amorphous In-Ga-Zn oxide (In:Ga:Zn = 1:1:4), Zn atom (with a share of the trapped electrons; neighbours O at 2.01, 2.02 and 2.04 Å; nearest metal Zn at 2.55 Å; 1.87 Å from the defect) at an O vacancy (charge 0; the missing O was bonded to 4 Zn; nearest metals Zn at 1.7 Å, Zn at 1.9 Å, Zn at 1.9 Å, Zn at 3.0 Å and In at 3.4 Å) by LAK ΔSCF on r2SCAN geometries (remark: not checked against measurements; a learned potential made the glass) -> zinc 2p core-level binding energy minus its mean value in the film without defects -0.15 eV
H⁻ + As(OH)⁺ ion-pair channel of gas-phase AsH(OH) under electron impact by ωB97M-V//ωB97X-D3(BJ) (remark: not checked against measurements) -> 0 K thermochemical threshold energy 10.37 eV
wurtzite gallium mononitride, complex formed by the hydrogen interstitial and a native nitrogen interstitial (H_i–N_i), charge +1, C1 symmetry, local vibrational mode: the 7th highest of 7, in a phonon gap by DFT (r2SCAN) -> proportion of the vibrational mode's kinetic energy localised on the nitrogen of the defect 0.53, fraction of the mode's kinetic energy on one N atom 1.34 Å from the defect N atom 0.15, fraction of the mode's kinetic energy on a nearby Ga atom (larger contribution of 2 such atoms) 0.14, proportion of the vibrational mode's kinetic energy localised on the hydrogen of the defect 0.03, kinetic energy distribution (KED) fraction for one gallium atom 1.98 Å from the defect's nitrogen 0.02, kinetic energy distribution (KED) fraction for one gallium atom 1.97 Å from the defect's nitrogen 0.02
tungsten silicide (space group I4/mmm), silver diffusion by exchange with a vacancy, substitutional on the W site, paired with V_W by PBEsol on r2SCAN geometries (remark: not checked against measurements; an upper bound; activation energies built on it missed their lab check) -> E_m in the (001) plane 6.99 eV, upper limit on the migration energy for diffusion in all three dimensions 8.00 eV, maximum saddle-point energy of the dopant-moving jumps, with the lowest dopant–vacancy pair as zero 2.92 eV